Computed values

reaction RhCp(CO)* → Rh(CO)* + (Cp)* on Rh(211)
functional: harmonic transition-state theory on RPBE//rev-vdW-DF2
remark: an adsorbate's ring lies on the surface, and has nearly left its metal; the saddle has no imaginary mode on a rigid slab
log₁₀ of the forward rate constant kf (s⁻¹) at 200 °C: 8.4
log₁₀ of the forward rate constant kf (s⁻¹) at 300 °C: 9.2
log₁₀ of the forward rate constant kf (s⁻¹) at 400 °C: 9.7

CF3C(O)2CHC(CF3)O(ads) → hfac(ads) + O(ads) step on the Ir(100) surface, hfac: hexafluoroacetylacetonate
functional: harmonic transition-state theory on r2SCAN+rVV10//rev-vdW-DF2
remark: the same calculation in rev-vdW-DF2 missed its lab check on barriers
log₁₀ of the forward rate constant kf (s⁻¹) at 200 °C: 8.9
log₁₀ of the forward rate constant kf (s⁻¹) at 300 °C: 9.5
log₁₀ of the forward rate constant kf (s⁻¹) at 400 °C: 9.9
log10 of the backward rate constant in site⁻¹ s⁻¹ at 300 °C and unit coverages: 3.4

reaction Si2Cl6* → 2 SiCl3* on Ni-terminated δ-Ni2Si(100) (axes b < a < c) precovered with 22.9 Ni per nm², in-plane cell area 1.05 nm²
functional: harmonic transition-state theory on r2SCAN+rVV10//rev-vdW-DF2
remark: the same calculation in rev-vdW-DF2 missed its lab check on clean surfaces' barriers; may include the slab's own magnetism; the path may rise further; only an estimate, as no saddle converged; may be too fast, as any rise to the separated fragments isn't counted; further bonds break past the saddle
log₁₀ of the forward rate constant kf (s⁻¹) at 200 °C: 7.9
log₁₀ of the forward rate constant kf (s⁻¹) at 300 °C: 8.7
log₁₀ of the forward rate constant kf (s⁻¹) at 400 °C: 9.2
common logarithm of the reaction probability per molecule striking the surface from the gas at 300 °C: 0.0

the reaction H2O* + I* → HI* + OH* on Mo(110) precovered with 6.2 I per nm², 1.12 nm² cell
functional: harmonic transition-state theory on rev-vdW-DF2
remark: this method missed its lab check on clean surfaces' barriers; the path may rise further; only an estimate, as no saddle converged
log10 k_fwd (s⁻¹ per site, unit coverages) at 200 °C: 0.7
log10 k_fwd (s⁻¹ per site, unit coverages) at 300 °C: 2.6
log10 k_fwd (s⁻¹ per site, unit coverages) at 400 °C: 3.9
log10 of the backward rate constant in site⁻¹ s⁻¹ at 300 °C and unit coverages: 10.6

reaction iPr-amd* → CH3CH(CH3)NC(CH3)NC(CH3)CH3* + H* on Al/Cu-terminated θ-CuAl2(101), iPr-amd: N,N'-diisopropylacetamidinate
functional: harmonic transition-state theory on r2SCAN+rVV10//rev-vdW-DF2
remark: the same calculation in rev-vdW-DF2 missed its lab check on barriers; the barrier may be too low, as DFT didn't follow the whole path
log₁₀ of the forward rate constant kf (s⁻¹) at 200 °C: 0.7
log₁₀ of the forward rate constant kf (s⁻¹) at 300 °C: 2.8
log₁₀ of the forward rate constant kf (s⁻¹) at 400 °C: 4.3
log10 of the backward rate constant in site⁻¹ s⁻¹ at 300 °C and unit coverages: 3.4

the reaction N2H4* → 2 NH2* on Ru(0001) precovered with 1.3 cod per nm², 1.59 nm² cell, cod: 1,5-cyclooctadiene
functional: harmonic transition-state theory on rev-vdW-DF2
remark: this method missed its lab check on clean surfaces' barriers
log₁₀ of the forward rate constant kf (s⁻¹) at 200 °C: 11.1
log₁₀ of the forward rate constant kf (s⁻¹) at 300 °C: 11.5
log₁₀ of the forward rate constant kf (s⁻¹) at 400 °C: 11.8
log10 of the backward rate constant in site⁻¹ s⁻¹ at 300 °C and unit coverages: -4.7

the reaction AlI2* + CuI* → AlI3* + Cu* on Al/Cu-terminated η2-CuAl(001) (axes b < c < a)
functional: harmonic transition-state theory on optB88-vdW//rev-vdW-DF2
remark: the same calculation in rev-vdW-DF2 missed its lab check on barriers; a lower path, on which other bonds change too, may exist
log10 k_fwd (s⁻¹ per site, unit coverages) at 200 °C: 4.0
log10 k_fwd (s⁻¹ per site, unit coverages) at 300 °C: 5.5
log10 k_fwd (s⁻¹ per site, unit coverages) at 400 °C: 6.5
log10 of the backward rate constant in site⁻¹ s⁻¹ at 300 °C and unit coverages: 8.3

the reaction Al(N(CH3)2)3* → Al(N(CH3)2)2* + N(CH3)2* on Al-terminated RuAl(100) precovered with 5.0 Cl per nm², 1.61 nm² cell
functional: harmonic transition-state theory on rev-vdW-DF2
remark: this method missed its lab check on clean surfaces' barriers; the layer rearranges into a higher form than its reference, and a lower one may exist; may be too fast, as any rise to the separated fragments isn't counted
log₁₀ of the forward rate constant kf (s⁻¹) at 200 °C: -2.6
log₁₀ of the forward rate constant kf (s⁻¹) at 300 °C: 0.1
log₁₀ of the forward rate constant kf (s⁻¹) at 400 °C: 2.0